[PBEsol on rescaled r2SCAN geometries] additional C atom in a-Ta2N, in one cell, at the highest saddle of the easiest endless path, with nearby atoms Ta 2.01, Ta 2.02, Ta 2.21, Ta 2.25, Ta 2.51 Å away, without zero-point energy (remark: not checked against measurements; a most stable site has a host atom moved to another place, and a lower one may have been missed; for H in metallic glasses such barriers are mostly above the measured ones; a learned potential made the glass): activation energy of diffusion = 2.69 eV
[r2SCAN meta-GGA] an extra C atom in amorphous Ru72B28, mean over cells, without zero-point energy (remark: not checked against measurements; a site's energy may be too low, if the glass itself settled; a most stable site has a host atom moved to another place, and a lower one may have been missed; for H in metallic glasses such barriers are mostly above the measured ones; a learned potential made the glass): activation energy of diffusion = 1.71 eV
[r2SCAN meta-GGA] additional C atom in a-TaN, one cell, migration-limiting saddle on the easiest endless route, neighbours N 1.37 Å, Ta 2.04 Å, Ta 2.26 Å, Ta 2.27 Å, zero-point energy not included (remark: not checked against measurements; a most stable site has a host atom moved to another place, and a lower one may have been missed; an unconverged hop may be higher; for H in metallic glasses such barriers are mostly above the measured ones; a learned potential made the glass): activation energy of diffusion = 4.68 eV
[RPBE on rescaled r2SCAN geometries] an extra C atom in amorphous W64B20N16, mean over cells, without zero-point energy (remark: not checked against measurements; a cell of the glass isn't fully settled; the settled glass's own saddles weren't calculated, which makes the barrier unsure; an unconverged hop may be higher; a site's energy may be too low, if the glass itself settled; a most stable site has a host atom moved to another place, and a lower one may have been missed; for H in metallic glasses such barriers are mostly above the measured ones; a learned potential made the glass): activation energy of diffusion = 2.55 eV
[PBEsol on rescaled r2SCAN geometries] additional F atom in a-TiN, in one cell, at the highest saddle of the easiest endless path, with nearby atoms Ti 2.03, Ti 2.03, Ti 2.09, N 2.23 Å away, without zero-point energy (remark: not checked against measurements; the glass itself settled at a site, which makes this unsure; a most stable site has a host atom moved to another place, and a lower one may have been missed; for H in metallic glasses such barriers are mostly above the measured ones; a learned potential made the glass): activation energy of diffusion = 3.23 eV